First-principles data

When Cu substituting for Ni (next to 4 Pt and 6 Si) in Pt4Ni4Ge3Si5 in Pm (1 in 8) is calculated with GGA-PBE (remark: doubtful: it includes the strain energy of another functional's geometry), the substitution energy is 1.18 eV.
When La_Lu in LuTaO4 in P2/c, monoclinic (1 in 4) is calculated with PET-OMat-S (machine-learned potential), the substitution energy is 0.59 eV.
When Ge substituting for In (next to 2 As and 2 P) in In2Ga4PAs5 in Pm (1 in 4) is calculated with LDA (remark: doubtful: it includes the strain energy of another functional's geometry), the substitution energy is 0.97 eV.
When Cu_Cd (site 1 of 4) in Cd6SSe5 in R3, rhombohedral (1 in 12) is calculated with MACE-MPA-0 (machine-learned potential), the substitution energy is 1.09 eV.
We ran GGA-PBE on N_S in zinc-blende ZnS in F-43m, cubic (1 in 16) (remark: doubtful) and found that its substitution energy is 3.17 eV.
We ran r²SCAN on Mo_Hf in HfTa2C3 in I4/mmm, tetragonal (1 in 5) and found that its substitution energy is 2.42 eV.
We ran MACE-MPA-0+D3(BJ) (machine-learned potential) on Li_Cd in ordered Mg0.5Cd0.5Cl2 in C2/m, monoclinic (1 in 6) and found that its substitution energy is -0.88 eV.
We ran r²SCAN on Ta_Nb in Cu3NbSe4 in P-42m, tetragonal (under -3% of biaxial strain in the (001) plane (on the ordered crystal's own axes), 1 in 4) (remark: doubtful: it includes the strain energy of another functional's geometry) and found that its substitution energy is 0.10 eV.